Calculated properties

amorphous In-Ga oxide (In:Ga = 1:1), O atom (neighbours Ga at 1.83 Å (which has 4 O), Ga at 1.90 Å (4 O), In at 2.13 Å (6 O)), defect-free, quenched sample 6, 1 eV broadening, energy scale calibrated to ZnO's measured peak by r²SCAN with a full core hole (remark: not checked against measurements; a learned potential made the glass) => O K-edge absorption cross section at the 1st of 3 peaks 1.06 Mb, peak absorption cross section at the oxygen K edge (2nd peak out of 3) 0.99 Mb, O K-edge XANES peak cross-section (peak 3 of 3) 0.46 Mb